First-principles data

PBEsol+DMFT gives a (11-20) thin film of CoFe6 (about 10 Å thick ({321} on the underlying cubic axes), with Al for the outermost Fe) a largest long-lived d-shell local moment in the paramagnetic state of 2.154 μ_B and a largest instantaneous d-shell moment m_inst of 2.546 μ_B. LDA predicts that the PtNp (010) surface in Cmcm (20.6 Å film) has a work function Φ of 3.33 eV.